According to DFT-PBEsol, Rh₃Au (space group Pm3̄m) has a ΔE_mix vs. Fm3̄m Au and Fm3̄m Rh of 194.1 meV per atom, an isotropic Poisson ratio (VRH) of 0.329, a polycrystalline longitudinal sound velocity of 5.146 km s⁻¹, a S-wave velocity of the polycrystalline material of 2.597 km s⁻¹ and a Debye temperature from elastic constants of 356.6 K.